| Formula | Case | Method | Remark | Shortest bond from adsorbate Mo to surface Mo [Å] | Shortest bond from adsorbate Cl to surface Mo [Å] | Shortest bond from adsorbate O to surface Mo [Å] | Longest Mo-Cl bond length within the adsorbate [Å] | Mo-O bond length within the adsorbate [Å] |
|---|---|---|---|---|---|---|---|---|
| MoOCl4 adsorbed on Mo(110) precovered with 10.7 NH per nm² | 1.12 nm² cell | rev-vdW-DF2 | the layer rearranges into a higher form than its reference, and a lower one may exist | 2.95 | 2.54 | 2.06 | 2.53 | 2.09 |